First-principles data

- Rh, slab cut parallel to the (311) plane, approximately 11 Å thick, with Co on the outermost Rh sites: PBE spin polarisation near the Fermi level -16.24 %, largest spin moment on one atom 1.910 μB
- 2H-SnS2 (space group P-3m1, #164), atomically thin sheet, 4-layer: PBEsol+D3(BJ) cleavage energy 0.54 J/m²